Computed values

Formula	Space group	Case	Functional	Remark	Result
aluminum nitride	-	scandium–vacancy defect pair (Sc_{Al}–V_{N}), charge -1, spin 1, about Cs symmetry, nucleus: Sc with 3 N at 2.11 to 2.16 Å, part of the defect and with the most spin	r2SCAN on HSE06 geometries	transition-metal guests' couplings missed their lab check; the orbital term is left out, and may be large	isotropic ⁴⁵Sc hyperfine coupling a 49.9 MHz; axial ⁴⁵Sc hyperfine coupling b (A∥ = a + 2b) 5.05 MHz
reaction Al(CH₃)₃* → Al(CH₃)₂* + CH₃* on Al/Co-terminated CoAl(110) precovered with 6.6 Cl per nm²	-	cell cross-section 0.91 nm^2	RPBE//rev-vdW-DF2	the saddle has no imaginary mode on a rigid slab; the layer rearranges into a higher form than its reference, and a lower one may exist; DFT didn't follow the whole path	reverse activation barrier from the separately adsorbed products 1.25 eV
vitreous InGaZnO₄	-	one Kr atom, saddle point at a single cell's diffusion bottleneck, whose center is 1.64 Å from the closest atom of the guest-free glass, closest contact d(Kr–Zn) = 2.60 Å	r2SCAN+rVV10	a learned potential made the glass; bonds of the glass change; the gas only turns or shifts at the saddle; one of the path's saddles is unconfirmed, so the barrier may be too low; a lower path may be missing	Bader charge of Kr 0.01 e; largest displacement of an atom of the glass 1.67 Å; strain energy of the glass 3.02 eV; strain energy that stays once the gas is removed 0.54 eV
bixbyite In2O3	Ia-3	Zn on In's site next to Zr on In's site, in its lowest form at each charge	HSEsol	the pair may not be bound; the supercell may bias an open shell's anisotropy; not checked against measurements	slope of the formation energy with tensile biaxial strain in the (001) plane (charge +2, Fermi level at the valence band top, minimum over orientations) -24 meV/%; slope of the formation energy with tensile biaxial strain in the (001) plane (charge +2, Fermi level at the valence band top, maximum over orientations) 93 meV/%; slope of the formation energy with tensile strain under uniaxial stress along [110] (charge +2, Fermi level at the valence band top, minimum over orientations) -9 meV/%; slope of the formation energy with tensile strain under uniaxial stress along [110] (charge +2, Fermi level at the valence band top, maximum over orientations) 42 meV/%
magnesium oxide	-	nitrogen–vacancy defect pair (N_{O}–V_{Mg}), charge -1, spin 1, about C2v symmetry, nucleus: O with 5 Mg at 1.99 to 2.06 Å, 3.05 Å from the atom with the most spin, mean of 4 alike	PBEsol on HSE06 geometries	-	isotropic ¹⁷O hyperfine coupling a -2.00 MHz; axial ¹⁷O hyperfine coupling b (A∥ = a + 2b) -3.68 MHz; quadrupole coupling eQVzz/h of ¹⁷O 0.99 MHz; net spin on the atom (in its Voronoi cell) 0.044 electrons
h-boron nitride	-	nitrogen–silicon defect pair (N_{B}–Si_{B}), at the measured lattice, charge +1, atom: Si with 4 N at 1.66 to 1.94 Å, part of the defect	HSE06 ΔSCF on r2SCAN geometries	such values missed their lab check; the frozen core may make Si's shifts 10 to 20% too large	core-level Si 2p binding-energy shift (relative to Si on B's site at charge +1) 0.11 eV
HCl-mediated Ti–O bond scission in the TiO₂ model cluster Ti(OH)F₂-OTi(OH)₃ in water	-	microsolvated by 3 additional H2O, c(preassociated etchant) = 1 mol/L, entering ligand first adds to the metal center	ωB97M-V/SMD//B3LYP-D4	this method missed its lab check; the vibrations don't confirm a saddle; the metal has fewer neighbors than in many solids, so may react far more easily than its film; the metal may hold too few waters; ωB97M-V's barriers on metals are below measured ones; forms with a further bridge, which can be much lower, were left out	Gibbs energy barrier at 25 °C (largest rise from the reactants or any minimum reached first, even off the path) 46.7 kJ/mol; log10 of the Eyring rate per bond in s⁻¹ (25 °C, 1 mol/L of preassociated etchant) 4.6
interstitial oxygen near the interface between SiO₂ and Si(111)	-	d = 5.6 Å from interface 2 into a-SiO₂, bonding: 2 Si (q = 0), 2 Si (q = -2)	HSE06	one site in one model; the defect moves or rebonds away from this site; its depth differs with its charge; this method missed its lab check	transition level above valence band of Si (0/-2) 0.07 eV; transition level below conduction band of Si (0/-2) 1.06 eV; transition level above valence band of amorphous SiO2 (0/-2) 3.63 eV; transition level below conduction band of amorphous SiO2 (0/-2) 3.84 eV
bare Ta(110) slab	-	Cl atom (in Cl4Ta; bonded to Ta, and to Ta of the surface; one of 2 alike) of the adsorbed product of the step TaCl5 → TaCl4* + Cl*, areal coverage of 0.81 per square nanometer	r2SCAN ΔSCF on r2SCAN+rVV10 geometries	its lab check passed, but had no case like this; the product may have lower forms	core-level Cl 2p3/2 binding energy (from the Fermi level, calibrated to one measured line) 199.21 eV
Al(CH3CH(CH2)CH3)3 adsorbed on Al/Ru-terminated RuAl(110)	-	-	rev-vdW-DF2	this method missed its lab check on binding energies	harmonic free energy of adsorption at 10 Pa (200 °C) -1.19 eV; harmonic free energy of adsorption at 10 Pa (300 °C) -0.86 eV; harmonic free energy of adsorption at 10 Pa (400 °C) -0.53 eV
single layer of NbOI₂-structured TaOBrI with Br and I alternating on the bridging sites and the metal atoms paired across Br	-	lowest form kept from a search in a 1×1 cell, on the polar form's lattice, space group Pmmm	r2SCAN+rVV10	not checked against measurements; it has no polar well; only roughly relaxed, and may have returned to the polar or another known form	energy relative to the polar form 37.00 meV per 8-atom cell; magnitude of the electrostatic potential step across it 0.00 V; thickness between its outer atomic planes 4.59 Å
bare Ni(111) slab	-	adsorbed product of the step MoO2Cl2 → MoO2Cl* + Cl*, areal coverage of 1.20 per square nanometer	r2SCAN on r2SCAN+rVV10 geometries	the product may have lower forms	work function with the adsorbate 5.29 eV
In-Ga-O in the amorphous phase (In:Ga at. ratio 1:1)	-	O atom (bonded to 1 In and 2 Ga; 2.68 Å from the defect) at an O vacancy holding one H (charge -1; as H on metal; the missing O was bonded to 3 In and 1 Ga; nearest metals Ga at 1.5 Å, In at 2.4 Å, In at 2.4 Å, In at 2.5 Å and Ga at 3.6 Å)	r2SCAN	such values missed their lab check; a learned potential made the glass; it may ionize in a larger cell; metals trap two of the electrons, and in HSE06 such forms are almost never as stable as charge +1	quadrupole coupling C_Q of ¹⁷O 4.82 MHz; field-gradient asymmetry η 0.36
C₂H₆(ads) → 2 CH₃(ads) on Rh(100)	-	-	harmonic transition-state theory on optB88-vdW//rev-vdW-DF2	the same calculation in rev-vdW-DF2 missed its lab check on barriers	log10 of the forward rate constant in s⁻¹ (200 °C) -5.7; log10 of the forward rate constant in s⁻¹ (300 °C) -2.7; log10 of the forward rate constant in s⁻¹ (400 °C) -0.6; log10 of the backward rate constant in s⁻¹ (300 °C, per site at unit coverages) -0.8; log10 of the reaction probability per collision from the gas (300 °C) -13.7
amorphous In-Ga-Zn-O (In:Ga:Zn = 1:4:1)	-	O atom (bonded to 1 In, 2 Ga and 1 Zn; 3.61 Å from the defect) at an O vacancy (charge 0; the missing O was bonded to 2 Ga and 1 Zn; nearest metals Ga at 1.5 Å, Ga at 1.6 Å, Zn at 2.7 Å, Ga at 3.0 Å and Ga at 3.5 Å)	r2SCAN	such values missed their lab check; a learned potential made the glass	quadrupole coupling C_Q of ¹⁷O 4.76 MHz; field-gradient asymmetry η 0.82
silicon	-	gallium–selenium defect pair (Ga_{Si}–Se_{Si}), charge 0, spin 1/2, about C3v symmetry, nucleus: Si with 3 Si at 2.34 Å and 1 Se at 2.49 Å, with the most spin, mean of 3 alike	DD-PBE0 on HSE06 geometries	probably depends on the cell's size; the isotropic part lacks core polarization	isotropic ²⁹Si hyperfine coupling a -21.0 MHz; axial ²⁹Si hyperfine coupling b (A∥ = a + 2b) -11.0 MHz